{"formula": "a bilayer of GaSe-type Ga2SSe (S-Ga-Ga-Se from the bottom) on ZrS2 with its upper layer shifted 5/12 of the cell's long diagonal from AbC CbbC stacking", "case": "sites lettered from the bottom, anions in capitals, strained to a common lattice, AbC AccA is at 1/3", "xc": "r2SCAN+rVV10", "remark": "not checked against measurements", "energy relative to AbC AccA stacking [meV per unit cell]": 9.15, "vertical distance between the nearest atomic planes of adjacent layers [Å]": 3.147, "dipole potential step (upper vacuum relative to lower vacuum) [mV]": 255.0}
{"formula": "bilayer of GaSe-type GaInS2 (S-Ga-In-S from the bottom) on SnS2 midway between AbC AccA and AbC BaaB stacking", "case": "sites lettered from the bottom, anions in capitals, strained to a common lattice", "xc": "optB86b-vdW", "remark": "not checked against measurements", "energy relative to AbC AccA stacking [meV per unit cell]": 17.56, "vertical distance between the nearest atomic planes of adjacent layers [Å]": 3.148, "dipole potential step (upper vacuum relative to lower vacuum) [mV]": -330.2}